Calculated properties

With EAM (force field), we obtain for Co2PdNi2 (space group R-3m, #166) ((0001)-plane biaxial strain: +2%) a volume per atom of 12.3 A^3/atom. With PET-OMat-S (machine-learned potential), we obtain for VTaNbC3 (space group C2/m, #12) (C2/m-ordered, unlike-pair fraction 56%) an energy per atom referenced to the C2/m-ordered phase with 67% unlike pairs of -0.884 meV per atom. With GW (G0W0@PBE), we obtain for ordered Hg0.5Mg0.5S (space group P3m1, #156) a calculated Eg of 1.41 eV. Calculations on HfSiC2 (space group R3m) with PET-OMat-S (machine-learned potential) yield a volume per atom of 13.3 A^3/atom.